pristine (010) face of beta-Ga<sub>2</sub>O<sub>3</sub>, gain peak (mostly the symmetric C-H stretch of CH3 bonded to N) in the infrared difference spectrum (after less before, reacting groups only, field normal to the surface, 20 cm-1 line width) of the step SiMe3(NMe2) → SiMe3* + NMe2*, computational cell 1.4 nm² in area | r²SCAN+rVV10 (remark: such values missed their lab check in r2SCAN+rVV10; the product may have lower forms) | harmonic vibrational frequency: 2994 cm-1
gas-phase dissociative electron attachment e⁻ + Ti(GeH3)(NMe2)3 → Ti(GeH3)(NMe2)2 + NMe2⁻ | r²SCAN-D4//ωB97X-D3(BJ) (remark: not checked against measurements) | 0 K thermochemical limit for the reaction: 3.16 eV
reactant complex of the gas-phase ligand exchange BH(CH3)2 + BH3 → BH2CH3 + BH2CH3, S = 0 | ωB97M-V//ωB97X-D3(BJ) (remark: not checked against measurements) | enthalpy at 298 K with respect to the infinitely separated reactants: -136.4 kJ/mol
Co(0001) (clean surface), surface Co atom (bonded to 9 Co, and to Cl of the adsorbate; 0.1 Å above the adsorbate-free surface's top heavy atom; one of 4 alike) beside intact adsorbed TaCl5, coverage = 1.19/nm2 | PBEsol ΔSCF on r²SCAN+rVV10 geometries (remark: its lab check passed, but had no case like this; its calibration, in a metal, may not carry over; about the mean of a spin-split line) | E<sub>B</sub>(Co 2p3/2) (E<sub>F</sub> = 0, calibrated to one experimental line): 778.13 eV
α-AlF<sub>3</sub>(01-12) at the hexacoordinated surface site, top Al atom (originally bonded to 6 F) carrying 1 HCOO (the surface has 1 F fewer), periodic surface cell, 1.92 nm² in area | r²SCAN+rVV10 | net Bader charge on the Al atom: 2.65 e | Σq_Bader over the ligands: -0.84 e | outward movement of the Al atom: -0.11 Å | shortest Al–surface bond length: 1.79 Å | residual coordination number of the Al atom to the surface: 5
Mo<sub>2</sub>N (No. 141), free-standing 0.93 nm diameter [100] nanowire, 24 atoms/cell, cell formula Mo<sub>16</sub>N<sub>8</sub> | PBEsol on rescaled r²SCAN geometries (remark: not checked against measurements) | excess energy with respect to bulk at 0 K: 0.808 eV per atom | excess energy per unit nominal surface area at 0 K: 2.54 J/m2
rupture of the Si-O bond of Si(OH)<sub>2</sub>-O in cyclic Si(OH)<sub>2</sub>O(SiH<sub>2</sub>O)<sub>3</sub> by HF in water, Si(OH)<sub>2</sub>O(SiH<sub>2</sub>O)<sub>3</sub> serving as a cluster model of SiO<sub>2</sub>, 3 extra explicit H2O, [etchant] = 1 M, associative alternative to the lowest pathway found | ωB97M-V/SMD//B3LYP-D4 (remark: this method missed its lab check) | largest free energy barrier at 25 °C measured from the reactants or any preceding minimum: 55.4 kJ/mol
bond scission in SiF<sub>2</sub>I* yielding SiFI* + F* on Si-terminated HfSi(210) (axes chosen so that b < c < a) | rev-vdW-DF2 (remark: this method missed its lab check) | barrier height from the adsorbed reactant to the transition state: 0.33 eV
OH⁻-mediated W–O bond scission in the WO<sub>3</sub> model cluster WO<sub>2</sub>(OH)-OWO<sub>2</sub>OH in water, 2 additional explicit water molecules, 1 M etchant, hydrolysis | r²SCAN-D4/SMD//B3LYP-D4 (remark: this method missed its lab check; the change with temperature is unreliable; rough, as its top isn't a saddle; the metal has fewer neighbors than in many solids, so may react far more easily than its film; the metal may hold too few waters; ωB97M-V's barriers on metals are below measured ones; forms with a further bridge, which can be much lower, were left out) | log10 of the reaction rate per bond in 1/s from the Eyring equation at 80 °C with 1 M etchant: 8.9
dimerized Ge(100) slab (2×1 reconstruction, one terminal H per dimer atom), band of the antisymmetric C-H stretch of CH3 bonded to N (one mode per cell) at the reacting site after the step Ge-H* + Hf(NEtMe)4 → Ge-NEtMe* + HfH(NEtMe)3, computational cell 1.3 nm² in area | DFT (PBEsol) (remark: not checked against measurements; the product may have lower forms) | IR intensity per cell from the dynamic dipole normal to the surface: 3.1 km/mol
RuAl (Pm-3m), in tension along [210], other stresses relaxed | r2SCAN meta-GGA (remark: past the first instability in r2SCAN) | shortest Ru–Ru bond length at peak stress among bonds present in the unstrained crystal: 2.84 Å | length of the longest original Ru–Ru bond at the stress maximum: 3.52 Å | shortest Al–Al bond length at peak stress among bonds present in the unstrained crystal: 2.84 Å | length of the longest original Al–Al bond at the stress maximum: 3.52 Å | smallest ruthenium–aluminum separation at maximum stress between atoms that were neighbours at zero strain: 2.56 Å | max. Ru-Al interatomic distance at max. stress (zero-strain neighbor list): 2.82 Å
amorphous In-Ga-Zn-O (In:Ga:Zn = 2:1:1), O atom (bonded to 2 In and 2 Zn; 3.66 Å from the defect) at two interstitial H from a split H2 (charge 0; as one H on metal and a hydroxyl; the metals nearest to either H are In at 1.7 Å, Zn at 2.5 Å, Ga at 2.6 Å, In at 2.6 Å and Ga at 3.0 Å) | HSE06 on r²SCAN geometries (remark: such values missed their lab check; a learned potential made the glass; the structure isn't a minimum in HSE06) | ¹⁷O quadrupolar coupling constant C_Q: -5.10 MHz
protolytic elimination of CH<sub>4</sub> from SiCl(CH<sub>3</sub>)(NH<sub>2</sub>)<sub>2</sub> + NH<sub>3</sub> to form SiCl(NH<sub>2</sub>)<sub>3</sub> in the gas phase | ωB97X-D3(BJ) | r(Si–C) of the reacting bond in the first reactant: 1.86 Å | Mayer's bond order for the reacting silicon-carbon bond in the first-listed reactant: 1.15 | q<sub>Hirshfeld</sub>(Si) in the first reactant: 0.43 e | d(H–N) of the reacting bond in the second reactant: 1.01 Å | H–N Mayer bond order in the second reactant (reacting bond): 1.00
α-Al<sub>2</sub>O<sub>3</sub> (No. 167), platinum interstitial, total magnetic moment 1 μB for q = -1 and 0 μB for q = -2, metastable configuration at q = -1 | HSE06 hybrid DFT (remark: one charge is never the lowest (negative U)) | (2−/1−) charge transition level above the VBM: 4.46 eV | (2−/1−) charge transition level below the CBM: 3.65 eV
iridium cluster (n = 3) on a bare InP(110) substrate, most stable structure found, including reactions with the surface | r²SCAN+rVV10 (remark: this method missed its lab check; an atom lies within the surface; it reacts with the surface, and a lower structure may well be missing) | binding energy per atom relative to isolated adatoms (positive = bound): 0.63 eV | ΔE per atom relative to bulk metal: 0.61 eV
gaseous SnMe2(NMe2), name: (dimethylamido)dimethyltin | binary-encounter-Bethe (BEB) theory on G0W0 levels//ωB97X-D3(BJ) (remark: not checked against measurements) | total ionization cross section at an incident electron energy of 8 eV: 0.165 Å² | total ionization cross section at an incident electron energy of 10 eV: 0.814 Å² | total ionization cross section at an incident electron energy of 12 eV: 1.87 Å² | total ionization cross section at an incident electron energy of 15 eV: 3.97 Å² | total ionization cross section at an incident electron energy of 20 eV: 8.65 Å² | total ionization cross section at an incident electron energy of 30 eV: 14.9 Å²
Pt(111) (clean surface), Zn atom (in C2H5Zn; bonded to C, and to 3 Pt of the surface) of the adsorbed product of the step ZnEt2 → ZnEt* + Et*, coverage = 0.94/nm2 | RPBE ΔSCF on r²SCAN+rVV10 geometries (remark: not checked against measurements; the program warned about the relaxation's electronic state; the product may have lower forms) | work-function-corrected Zn 2p3/2 core-level shift relative to Zn bonded to 2 C in gaseous ZnEt2 (adsorbate-free surface Φ added): -2.08 eV
RhAl (No. 221), randomly placed W atoms on Rh sites, 11.8 defects per 100 lattice sites, i.e. 24% of the Rh sublattice | DFT (PBEsol) | density: 9.06 g/cm^3 | volume change relative to the perfect crystal with the same number of lattice sites (uncertainty at least 0.5 percentage points): 4.1 %
cleavage of Si–P in SiH<sub>2</sub>(OH)–PH<sub>2</sub> by NH<sub>2</sub>O⁻ (aq.), phosphorus-doped Si cluster model, 1 M etchant, 3 more waters treated explicitly, associative channel | ωB97M-V/C-PCM//B3LYP-D4 (remark: this method missed its lab check) | product-complex free energy at 25 °C, referenced to the free reactants: -85.3 kJ/mol
gas-phase ligand exchange Cu(dmap)2 + AlH(CH3)2 → CuH(dmap) + Al(dmap)(CH3)2, dmap: 1-dimethylamino-2-propoxide | ωB97X-D3(BJ) | transition-state entropy at 298 K and 1 bar (relative to the separated reactants, doublet path, step 2 of 2): -196.1 J/(mol K) | zero-point contribution to the transition-state enthalpy (relative to the separated reactants, doublet path, step 2 of 2): 7.6 kJ/mol
monoclinic HfO<sub>2</sub> (No. 14), calcium-on-hafnium substitution adjacent to a tantalum-on-hafnium substitution, charge -2, spin 1/2, about C1 symmetry, nucleus: Hf with 7 O at 2.05 to 2.24 Å, 3.41 Å from the atom with the most spin | HSE06 hybrid DFT (remark: hardly checked against measurements for such a metal; the isotropic part lacks core polarization) | hafnium-177 hyperfine interaction tensor eigenvalue closest to zero: 18.0 MHz | intermediate-magnitude principal value of the ¹⁷⁷Hf hyperfine tensor: 18.7 MHz | ¹⁷⁷Hf HFC principal value A<sub>ii</sub> (greatest in magnitude): 19.1 MHz
In(OH)<sub>2</sub>(H<sub>2</sub>O)–AsH<sub>2</sub> + H2O (aqueous In–As cleavage, InAs cluster model), microsolvated by 4 additional waters, hydrolysis in pure water | LC-ωPBE-D3(BJ)/SMD//B3LYP-D4 (remark: this method missed its lab check; the change with temperature is unreliable; the metal has fewer neighbors than in many solids, so may react far more easily than its film; the metal may hold too few waters; ωB97M-V's barriers on metals are below measured ones) | log10 of the reaction rate per bond in 1/s from the Eyring equation for pure water at 80 °C: 0.2 | log10 of the reaction rate per bond in 1/s from the Eyring equation for pure water at 160 °C: 0.6
cation–anion co-doped tetragonal HfO<sub>2</sub> (P42/nmc) with Sc on 6.25% of cation sites and H on 3.12% of anion sites, zero pressure, one Hf<sub>30</sub>Sc<sub>2</sub>O<sub>62</sub>H<sub>2</sub> SQS | r²SCAN+rVV10 (remark: the cell is held, and may deform if free) | effective phonon frequency of the polar modes: 175 cm-1
Ti(OiPr)4 adsorbed on bare Cu2O(111), coverage 0.81 per nm², intact | RPBE-D3//r²SCAN+rVV10 (remark: not checked against measurements) | ΔE<sub>ads</sub> (negative means binding): -3.29 eV
4H-SiC, scandium-on-silicon substitution adjacent to a carbon monovacancy, 4H polytype, charge -2, spin 1/2, on the hexagonal site of C and the quasi-cubic site of Si, about Cs symmetry, nucleus: Si with 3 C at 1.90 to 1.95 Å, 2.73 Å from the atom with the most spin, mean of 2 alike | DD-PBE0 on HSE06 geometries | spin density integrated over the atom's Voronoi cell: 0.203 electrons
Zn-Ge co-doped wurtzite AlN with 25% Zn and 25% Ge on the cation sites, unstressed, one Al<sub>24</sub>Zn<sub>12</sub>Ge<sub>12</sub>N<sub>48</sub> SQS, +P to −P along the lowest unconstrained path located, 48 f.u. switched | r²SCAN+rVV10 | volume per cation at the transition state: 22.15 Å³ | c/a ratio at the saddle point: 1.626 | theoretical electronic band gap (at the transition state): 1.76 eV
bare amorphous InGaZnO4, one impact of a neutral 25 eV Ar atom, incident along the normal, aimed at a point 0.1 Å from the middle of the widest gap between the top atoms, on a line that passes 1.13 Å from O 1.8 Å below the top and 1.83 Å from Zn 2.4 Å below the top, slab at 0 K, depths below the host's highest atom, negative above it | r²SCAN molecular dynamics (remark: the total energy wasn't well conserved; one trajectory, not a mean; a learned potential made the glass) | rise in potential energy 393.3 fs into the simulation: 9.84 eV | rise in potential energy 435.3 fs into the simulation: 9.57 eV
stack of α-In2Se3 (fourfold side down), α-In2Se3 (fourfold side down) and α-In2Se3 (fourfold side up) (bottom to top) in AbBcA BaAcB AcBbA stacking, stacking order: bottom → top, anions: uppercase | optB86b-vdW (remark: not checked against measurements; rough, as the gap is nearly or fully closed; sensitive to the choice of valence shells) | interlayer binding energy per van der Waals gap: 20.36 meV/Å^2
fully NH-covered TiN(111), with NH on the N sites that continue the bulk lattice, surface Ti atom (bonded to 3 N, and to 2 F of the adsorbate; 1.0 Å above the adsorbate-free surface's top heavy atom) beside reacted F2 (split into 2 × F (on Ti)), coverage = 1.08/nm2 | PBEsol ΔSCF on r²SCAN+rVV10 geometries (remark: its lab check passed, but had no case like this; an idealized termination; other products may be lower) | E<sub>B</sub>(Ti 2p3/2) − E<sub>B</sub>(substrate Ti 2p3/2): 1.30 eV
MgZnO2 (Pmc21), interstitial B, an ordered alloy | DD-RSH-CAM (remark: a lower state may be missing; the host's gap may be too wide; this method missed its lab check) | (1+/3+) charge transition level above the VBM: 4.08 eV | (1+/3+) charge transition level below the CBM: 1.65 eV | (0/1+) charge transition level above the VBM: 5.56 eV | donor ionization energy (0/1+): 0.17 eV
added Mo atom in a-Sc<sub>2</sub>O<sub>3</sub>, charge state +2, E<sub>F</sub> at midgap, averaged over the lowest-energy site of each cell | HSE06 on r²SCAN geometries (remark: not checked against measurements; a learned potential made the glass; charge or spin leaves the guest in some cells) | dissolution energy with respect to a free Mo atom: -4.43 eV
Al(CH<sub>3</sub>)<sub>3</sub> adsorbate on Ru(10-15) precovered with acetylacetonate (acac) at an areal density of 1.8 nm⁻², 1.69 nm² cell, acac: acetylacetonate | optB88-vdW//rev-vdW-DF2 (remark: the same calculation in rev-vdW-DF2 missed its lab check on clean surfaces; an adsorbed state may be short-lived; it may split as it lands; the clean surface's cell may differ in width) | change in E<sub>ads</sub> with respect to the pristine surface (positive = less strongly bound): 0.03 eV